{"compound": "4H-carborundum", "space_group": "P63mc", "system": "Ti–Sc defect pair (Ti(Si)–Sc(Si)), 4H polytype, charge 0, spin 1/2, on the quasi-cubic site of Si and the quasi-cubic site of Si, about C1 symmetry, nucleus: Si with 4 C at 1.87 to 1.88 Å, 1.87 Å from the atom with the most spin", "method": "DD-PBE0 on HSE06 geometries", "local spin population from Voronoi analysis [electrons]": 0.003}
{"compound": "HfO2", "space_group": "Pca21", "system": "C on O's site next to Si on Hf's site, charge -1, spin 1/2, on the O site with 4 Hf at a mean 2.18 Å, about C1 symmetry, nucleus: Hf with 6 O at 2.04 to 2.25 Å and 1 C at 2.32 Å, 2.32 Å from the atom with the most spin", "method": "PBEsol on HSE06 geometries", "remark": "this charge is never the stable one; the electron may be partly the host's own", "local spin population from Voronoi analysis [electrons]": 0.049}
{"compound": "diamond cubic Si", "space_group": "Fd-3m", "system": "Zn on Si's site next to interstitial Co, charge 0, spin 1/2, about Cs symmetry, nucleus: Zn with 4 Si at 2.29 to 2.60 Å and 1 Co at 2.40 Å, part of the defect, 2.4 Å from the atom with the most spin", "method": "r2SCAN on HSE06 geometries", "remark": "the ground state is unsure; may be spin-contaminated", "local spin population from Voronoi analysis [electrons]": -0.008}
{"compound": "ordered Hf0.5Zr0.5O2", "space_group": "Pc", "system": "Ti–La defect pair (Ti(Hf)–La(Zr)), polar orthorhombic phase, Hf and Zr in alternate (001) planes, charge -2, spin 1/2, about C1 symmetry, nucleus: Ti with 7 O at 1.92 to 2.48 Å, part of the defect and with the most spin", "method": "hybrid DFT (HSE06)", "local spin population from Voronoi analysis [electrons]": 0.901, "s-projected spin magnetization within the atom's PAW sphere [electrons]": 0.005, "local p-channel spin population (PAW-sphere projection) [electrons]": 0.006, "N_d↑ − N_d↓ in the atom's PAW sphere [electrons]": 0.866}